DFT results

Mg₃SSeTe (space group Cm) | r2SCAN+D4 | calculated band gap: 2.65 eV